Calculated properties

Task: estimate the DFT (r2SCAN) result for Cl on the Si site at the Σ11 (113)[11̄0] symmetric tilt grain boundary of fluorite-structured CoSi₂ (1.07 solute atoms per nm²) (remark: not checked against measurements).
Answer: energy of segregation from the same kind of site in bulk CoSi₂ to the most stable site (negative if bound) -1.25 eV